niobium molybdenum tantalum sulfide (NbMo2TaS8) [P-6m2, No. 187], neutral H interstitial (H_i), 36-atom simulation cell, with respect to the elemental phases; PW91 (remark: doubtful: it includes the strain energy of another functional's geometry); formation enthalpy: -0.37 eV
Ca2 Se1 Te1 [R-3m, No. 166]; PBE; unit cell dimension a: 4.363 Å; cell parameter along the c axis: 21.47 Å; mass density: 4.035 g/cm3; average distance from each atom to its closest neighbor: 3.058 Å; shortest interatomic distance: 3.024 Å
quartz (silicon dioxide) [P3221, No. 154], (0001)-oriented surface, film 7.4 angstroms in thickness; LDA (remark: doubtful: it includes the strain energy of another functional's geometry); E_surf: 2.60 J/m^2 [observed: SiO2 (quartz, P3121): mean surface energy = 0.78 J/m² (powder)]
LaCu2Sn2 [P4/nmm], (100) surface, 9.0 Å film; r2SCAN; electronic DOS in a window of about ±0.2 eV centered on the Fermi energy: 0.505 states/eV per atom
Br4 Cl4 Ta1 Y1 [P2, No. 3]; SevenNet-l3i5+D3(BJ) (machine-learned potential); average volume per atom: 30.8 Å³/atom
cubic Laves phase LaRu2; PBE; electronic DOS in a window of about ±0.4 eV centered on the Fermi energy: 1.447 states/eV per atom
Ga6 S1 Se2 Te3, ultrathin sheet; PBE (remark: doubtful); ionization potential: 5.10 eV
intermetallic Li3Mg3Hg2 [P-6m2, No. 187]; PBEsol (remark: doubtful); electronic DOS in a window of about ±0.4 eV centered on the Fermi energy: 0.338 states/eV per atom